Simulation summary

* YMnCrSi₂ (I-4m2), Mn-site Fe (FeMn), 1/5 substitution: PBEsol (remark: doubtful) density of states within about 0.4 eV of the Fermi level 0.695 states/eV per atom, spin polarisation near the Fermi level 13.74 %, net spin moment of the cell 3.105 μB, largest spin moment on one atom 2.030 μB
* AuCu₅Sn₆ (P-3m1): SevenNet-0 (machine-learned potential) elastic constant C44 25.89 GPa, Poisson's ratio (Hill average) 0.402
* TaNbCo₄Al₂ (P4/mmm): optPBE-vdW density of states within about 0.4 eV of the Fermi level 0.507 states/eV per atom, spin polarisation near the Fermi level 11.21 %, largest spin moment on one atom 0.988 μB
* HgC₄N₂H₄Br₂ (C2/m), neutral C vacancy defect (VC), 26-atom supercell, referenced to the pure elements: LDA (remark: doubtful: it includes the strain energy of another functional's geometry) formation energy 3.26 eV